First-principles data

According to r2SCAN, an O atom (neighbours Ga at 1.91 Å (which has 5 O), In at 2.07 Å (5 O), In at 2.12 Å (5 O); 2.42 Å from the defect) at an O vacancy (charge +2; the missing O was bonded to 3 In and 1 Zn; nearest metals In at 2.2 Å, In at 2.3 Å, In at 2.6 Å, Zn at 2.7 Å and Ga at 3.1 Å) in InGaZnO₄ quenched into the amorphous state at 3 K ps⁻¹ (remark: not checked against measurements; a learned potential made the glass; without the cell's charged background, about 0.2 eV higher per unit of positive charge; with the core hole its sign may differ) has an initial-state O 1s core-level binding energy shift relative to the O average in the defect-free film of 0.21 eV and an initial-state ΔBE(O 1s) vs. the same atom without the defect of 0.82 eV.
According to ωB97M-V//r2SCAN+rVV10, the etch step (*O)2SiF(OH) + HF(g) + H2O(g) → (*O)SiF2(OH) + *OH + H2O(g) (HF breaking the Si-O back bond, with H2O as the proton's relay) on hydroxylated α-quartz SiO₂(0001) surface with a geminal silanol density of 9.7 OH/nm² (1.44 nm² cell) (remark: r2SCAN+rVV10 missed its lab check on barriers; a higher saddle may lie on the way; the saddle covers only a later part of the step) has an activation energy Ea, referenced to the adsorbed state of 1.38 eV and a ΔETS (relative to the separated reactants) of 0.44 eV.